| Crystal | System | Method | Remark | Adsorption energy (negative if bound) [eV] |
|---|---|---|---|---|
| Pt(MeCp)Me3 adsorbed on bare GaN(10-10) | not dissociated, surface concentration 1.01E14 cm-2 | ωB97M-V//r2SCAN+rVV10 | not checked against measurements; partly dissociated, with a bond stretched by over 18%; at best metastable, as a reacted form is lower in r2SCAN+rVV10 | -1.67 |
| SiHCl₃* on Ni/Si-terminated NiSi(111) bearing 0.6 pre-adsorbed 1,4-diisopropyl-1,4-diazabutadiene (iPr-dad) molecules per nm² | 1.54 nm² cell, iPr-dad: 1,4-diisopropyl-1,4-diazabutadiene | r2SCAN+rVV10//rev-vdW-DF2 | the same calculation in rev-vdW-DF2 missed its lab check on clean surfaces | -0.51 |
| Ru(CO)₅ on Ru(0001) with 7.5 preadsorbed H atoms per nm² | supercell area of 1.59 nm² | r2SCAN+rVV10//rev-vdW-DF2 | the same calculation in rev-vdW-DF2 missed its lab check on clean surfaces; a ligand is bound by another atom than usual; it may split as it lands | -5.09 |
| B₂H₆ adsorbed on Cl-terminated Si(111), with one Cl on each top Si atom | not dissociated, surface concentration 0.87E14 cm-2 | HSE06-D3//r2SCAN+rVV10 | not checked against measurements | -0.21 |